Computed values

Crystal  System  Theory  Remark  Charge state with the lowest formation energy at every Fermi level in the Al0.25Ga0.75N gap [e]
O vacancy with added F near the Al2O3/Al0.25Ga0.75N(0001) interface  1.1 Å into the amorphous Al2O3 from interface 2, the N face, (000-1), of Al0.25Ga0.75N against Al2O3  HISS  one site in one model; shallow levels aren't counted  1